Calculated properties

compound; symmetry; case; theory; remark; result
Sn3Ti2S6Se4; C2/m; 2D form, thickness of 2 layers; r²SCAN+D3(BJ); -; electronic DOS in a window of about ±0.2 eV centered on the Fermi energy 0.113 states/eV per atom
Hf3Se4; C2/m; (001) facet, d_slab = 11.8 Å; r²SCAN; -; electronic DOS in a window of about ±0.2 eV centered on the Fermi energy 0.213 states/eV per atom
CoRh; I4_1/amd; (110) facet, d_slab = 6.4 Å; PBEsol; -; "electronic DOS in a window of about ±0.2 eV centered on the Fermi energy 1.752 states/eV per atom; DOS spin polarization near E_F -7.61 %; largest local magnetic moment (spin contribution) 1.931 μB"
InGeTe3; P2_1/m; (010) facet, d_slab = 8.5 Å; r²SCAN+D3(BJ)+SOC; -; electronic DOS in a window of about ±0.2 eV centered on the Fermi energy 0.354 states/eV per atom
L21 AlCo2Zr; -; -; rVV10; -; "electronic DOS in a window of about ±0.2 eV centered on the Fermi energy 0.418 states/eV per atom; avg. Fermi velocity v_F 3.521 10⁵ m/s; DOS spin polarization near E_F 80.66 %; largest local magnetic moment (spin contribution) 0.599 μB"
Au4Ta; I4/mmm; (110) facet, d_slab = 8.2 Å; PBEsol; -; electronic DOS in a window of about ±0.2 eV centered on the Fermi energy 0.622 states/eV per atom
Sn2InAu8; C2/m; (100) facet, d_slab = 22.1 Å; PBEsol; -; electronic DOS in a window of about ±0.2 eV centered on the Fermi energy 0.356 states/eV per atom
PtPd3Bi8; R-3; (0001) surface, 3.9 Å film; PBEsol; doubtful; electronic DOS in a window of about ±0.2 eV centered on the Fermi energy 0.281 states/eV per atom
PdBaP; P6_3/mmc; (11-20) facet, d_slab = 4.2 Å; HSE06; -; electronic DOS in a window of about ±0.2 eV centered on the Fermi energy 0.436 states/eV per atom
ScZrN2; P4/mmm; (110) surface, 6.8 Å film; r²SCAN; -; electronic DOS in a window of about ±0.2 eV centered on the Fermi energy 0.204 states/eV per atom
MoW6; Fmmm; -; HSE06; -; electronic DOS in a window of about ±0.2 eV centered on the Fermi energy 0.319 states/eV per atom
TiNi5; -; (010) film, about 10 Å thick, with Pd for the outermost Ni; r²SCAN; -; electronic DOS in a window of about ±0.2 eV centered on the Fermi energy 0.689 states/eV per atom
GaCu2Zr; Fm-3m; (110) facet, d_slab = 6.5 Å; PBEsol; -; electronic DOS in a window of about ±0.2 eV centered on the Fermi energy 0.610 states/eV per atom
Sc4Pt2AuAg; R-3m; (11-20) surface, 11.7 Å film; r²SCAN+SOC; -; electronic DOS in a window of about ±0.2 eV centered on the Fermi energy 0.665 states/eV per atom
In3Ir2Sc3; P-62m; (10-10) facet, d_slab = 19.2 Å; r²SCAN; doubtful; electronic DOS in a window of about ±0.2 eV centered on the Fermi energy 0.557 states/eV per atom
TiNi3Zn2; P-3m1; (10-10) surface, 7.1 Å film; r²SCAN+rVV10; -; electronic DOS in a window of about ±0.2 eV centered on the Fermi energy 0.662 states/eV per atom